{"compound": "CaSn₂ZnO₄", "space_group": "P4mm", "method": "r2SCAN", "hole conductivity effective mass (directional harmonic mean) [m₀]": 0.938}
{"compound": "Al₃B₃N₄Sb₂", "space_group": "Amm2", "method": "PET-OMat-S (machine-learned potential)", "remark": "doubtful: it includes the strain energy of another functional's geometry", "formation energy from the elements [eV atom⁻¹]": -0.1}
{"compound": "GaTa", "space_group": "Cmmm", "method": "MACE-MPA-0 (machine-learned potential)", "remark": "without LO-TO splitting", "ω_max(Γ) [cm⁻¹]": 195}
{"compound": "InAl₂P₂As", "space_group": "Imm2", "method": "PET-OMAD-S (machine-learned potential)", "compression modulus [GPa]": 71}
{"compound": "CoNiSi₄", "space_group": "C2/m", "method": "PBEsol", "cell parameter a [Å]": 12.50, "cell length b [Å]": 3.769, "unit cell dimension c [Å]": 6.540, "volumetric mass density [g/cm3]": 5.035, "⟨dNN⟩ [Å]": 2.293, "conventional unit-cell parameter β [deg]": 100.0}
{"compound": "SnPTe₃", "space_group": "P2₁/c", "method": "MACE-MPA-0 (machine-learned potential)", "compression modulus [GPa]": 20}
{"compound": "Co₂Pd₂Si₃Ge", "space_group": "Pm", "method": "PET-OMat-S (machine-learned potential)", "lowest q = 0 optical phonon frequency ν_opt (minus sign if imaginary) [cm⁻¹]": 108.8}
{"compound": "indium monosulfide", "space_group": "P6₃/mmc", "system": "cell parameters taken from InSe", "method": "r2SCAN+rVV10+SOC", "elastic constant C13 [GPa]": 1.57, "elastic constant C33 [GPa]": 3.80, "elastic constant C44 [GPa]": 5.79, "Poisson's ratio νH in the Hill approximation": 0.142}